DFT results

compound; space group; case; theory; result
LiBiHf2O6; R3, rhombohedral; Ni substitutional on Li, 1 in every 4 substituted; PBEsol; "lattice constant a 5.574 Å; lattice constant c 14.20 Å; mean distance from the doped site to its 6 nearest neighbours 2.288 Å; change in volume per atom -0.203 %"
Ta2NbAl9; Fmmm, orthorhombic; -; PBE; "lattice constant a 5.453 Å; lattice constant b 8.588 Å; lattice constant c 16.36 Å"
MgCd3Te4; R3m; As substituting for Te (site 1 of 4), 25% As; PBEsol; "lattice constant a 4.472 Å; lattice constant c 44.41 Å; mean distance from the doped site to its 4 nearest neighbours 2.641 Å; change in volume per atom -5.631 %"
YScInN3; Cmmm; -; PBE; "lattice constant a 4.747 Å; lattice constant b 14.01 Å; lattice constant c 4.771 Å"